Calculated properties

According to PBEsol, Ni4Pt3 [No. 160] (remark: without LO-TO splitting) has a top optical phonon of 287 cm⁻¹.
According to r2SCAN, a Sc-for-Nb substitution (next to 4 Mo and 4 Rh) in RhMo3Nb4 [No. 47] (1 in 16) has a lattice constant a of 3.222 Å, a lattice constant b of 4.525 Å, a lattice constant c of 9.074 Å, a mean distance from the doped site to its 8 nearest neighbours of 2.788 Å and a change in volume per atom of 0.255 %.
At the PBEsol level, a neutral Ca vacancy in SrCa2Pd2 [P4/mbm] (30-atom cell, from the pure elements) shows a defect formation energy of 2.37 eV.
At the BEEF-vdW level, CuRu4Zr5 [No. 123] (remark: doubtful: it includes the strain energy of another functional's geometry) shows an energy of formation of -0.56 eV per atom.
According to PET-OMat-S (machine-learned potential), Pt6NiZn2 [Fmmm] has a volume of 14.6 Å³ per atom.
At the r2SCAN level, neutral antisite Mg on the Ir sublattice in InIr2Mg [No. 123] (32-atom cell) shows a mean outward shift of the defect site's first shell of neighbours of 0.072 Å and a largest shift of a host atom of 0.092 Å.
At the SCAN level, Pt6TeSe5 [No. 155] (remark: doubtful: it includes the strain energy of another functional's geometry) shows an energy of formation of -0.08 eV per atom.
According to HISS, neutral antisite Si on the Mn sublattice (site 2 of 2) in MnNa2SiSe4 [No. 81] (32-atom cell) has a calculated widest gap near the Fermi level of 1.986 eV, a calculated gap between filled and empty levels of 1.986 eV, a net spin moment of the cell of 5 μB and a largest spin moment on one atom of 4.556 μB.